[rev-vdW-DF2] NbWSe₃Te (No. 156) (remark: doubtful: the average over energy may be far from the value at the Fermi level itself, and can even change the other way): density of states within about 0.4 eV of the Fermi level = 0.471 states/eV per atom